Computed values

Compound	Space group	System	Functional	Result
FeSnPb	Ima2	spins alternating (100) planes	HISS	density of states within about 0.4 eV of the Fermi level 0.388 states/eV per atom; largest spin moment on one atom 3.084 μB; energy relative to the ferromagnetic start 148.6 meV per Fe atom
TaCu3	P63/mmc	-	EAM (force field)	volume 12.5 Å³/atom
Ga₂BN₂Sb	#156	-	r2SCAN+rVV10	density 5.930 g/cm³; mean distance to the nearest neighbour 1.931 Å; lattice constant a 3.180 Å; lattice constant c 19.19 Å; mean distance from the Ga site to its first shell of neighbours 1.951 Å
In₄NPSb₂	#156	-	PBEsol	formation energy 0.14 eV/atom